Computed values

Compound, Case, Functional, Remark, Reactive adsorption energy from the gas (negative if exothermic) [eV]
"benzaldehyde adsorbed on Si(100)-(2×1), with one OH and one H on each dimer, and every OH on the same side of the row", "coverage 0.85 per nm², reacted: its O on 1 Si, 1 of its C on 1 Si, inserted into a surface bond, and in the surface 1 Si-Si bond opened", r2SCAN+rVV10, not checked against measurements; other products may be lower, -1.78
"adsorption structure of H2Se on bare, non-hydroxylated α-Al2O3(0001)", "coverage 0.73 per nm², reacted: split into SeH (on Al) and H (on O), 1 Se-H bond opened", ωB97M-V//r2SCAN+rVV10, not checked against measurements; other products may be lower, -1.65
"HfCp(NMe2)3 adsorbed on hydroxylated anatase TiO2(001), with 4.7 terminal OH per nm²", "coverage 0.78 per nm², reacted: HfC11H24N3 (with H from the surface, on O)", RPBE-D3//r2SCAN+rVV10, not checked against measurements; the real surface's reconstruction is left out; other products may be lower, -1.78
TiCl4 on unterminated Ge(111)-(2×2) adatom/rest-atom surface, "coverage 0.60 per nm², reacted: split into TiCl3 (on Ge) and Cl (on Ge), 1 Ti-Cl bond opened", r2SCAN+rVV10, this method missed its lab check; other products may be lower, -1.03
"SiMe3(NMe2) adsorbed on Ir(111), with a quarter layer of O in fcc hollows (2×2)", "coverage 0.98 per nm², reacted: split into SiC4H12N (on Ir and O) and CH3 (on O), 1 Si-C bond opened", r2SCAN+rVV10, not checked against measurements; other products may be lower, -2.17
ZnMe2 adsorbed on bare amorphous InGaZnO4, "coverage 0.86 per nm², reacted: split into ZnCH3 (on O) and CH3 (on In), 1 Zn-C bond opened", ωB97M-V//r2SCAN+rVV10, "not checked against measurements; one small patch, and a learned potential made the glass; other products may be lower", -2.49
SOCl2 adsorbate on a clean TiN(100) substrate, "coverage 0.86 per nm², reacted: split into SO (on Ti) and 2 × Cl (on Ti), 2 S-Cl bonds opened", vdW-DF2, the same calculation in r2SCAN+rVV10 missed its lab check; other products may be lower, -6.06
bare m-HfO2(001) with adsorbed BCl3, "coverage 0.95 per nm², reacted: split into BCl2 (on Hf and O) and Cl (on Hf), 1 B-Cl bond opened", r2SCAN+rVV10, "not checked against measurements; the surface is metastable, as it has a lower form; other products may be lower", -4.66